Simulation summary

Crystal & Space group & Case & Functional & Remark & Formation energy E$_{f}$ [eV] \\
\hline
Ba$_{2}$V$_{2}$O$_{5}$ & P4/mmm, No. 123 & neutral vanadium vacancy defect (Va$_\text{V}$), 36-atom cell, from the pure elements & r²SCAN & doubtful: the cells may be in different spin or electronic states, so their differences needn't come from the stated change & -0.29 \\
YSc3Al4N8 & Cm & neutral Sc vacancy (site 2 of 3), 64-atom cell, from the pure elements & GGA-PBEsol & - & 8.40 \\
MoVS$_{3}$Se & Pmm2, No. 25 & neutral S antisite on the Se site (S$_\text{Se}$), 24-atom cell, from the pure elements & r²SCAN+D3(BJ) & - & -0.50 \\
TiRh4Al3 & P4/mmm & neutral Rh vacancy, 32-atom cell, from the pure elements & HSE & doubtful: it includes the strain energy of another functional's geometry & 2.04 \\
cadmium polonide & F$\bar{4}$3m, No. 216 & neutral native Cd interstitial (Cd$_\text{i}$), 32-atom cell, Cd-rich & WC & doubtful: it includes the strain energy of another functional's geometry & 1.34 \\
Hf3Fe8Ga & Cm & neutral Fe vacancy (site 3 of 4), 36-atom cell, from the pure elements & GGA-PBEsol & - & 2.62 \\
ordered Cd$_{0.625}$Hg$_{0.375}$S$_{0.5}$Se$_{0.5}$ & R3m, No. 160 & neutral native Se interstitial (Se$_\text{i}$), 48-atom cell, from the pure elements & HSE & doubtful: it includes the strain energy of another functional's geometry & 1.60 \\
La$_{2}$Ir$_{3}$ZnGe$_{4}$ & C222, No. 21 & neutral Ir vacancy defect (VIr) (5-fold site), 30-atom cell, from the pure elements & r²SCAN+SOC & doubtful: it includes the strain energy of another functional's geometry & 1.46 \\